{"compound": "Cu2O(SeO4)", "space_group": "C2/c, #15", "method": "DFT-r2SCAN", "D_calc [g cm⁻³]": 5.14, "decomposition energy ΔEd (compound minus competing phases) [meV per atom]": 67, "E_coh [eV atom⁻¹]": 3.71}
{"compound": "Mn4Al3Si5(101)", "space_group": "P4mm, #99", "method": "DFT-r2SCAN", "specific surface energy [J/m2]": 1.55}
{"compound": "B19 WIr", "space_group": "Pmma", "method": "DFT-r2SCAN", "D_calc [g cm⁻³]": 20.99, "decomposition energy ΔEd (compound minus competing phases) [meV per atom]": -26, "E_coh [eV atom⁻¹]": 7.85, "D(EF) [per eV per atom]": 0.59}
{"compound": "SrCr3Ga5", "space_group": "Pnma", "method": "DFT-r2SCAN", "volume per atom [Å³ per atom]": 18.4}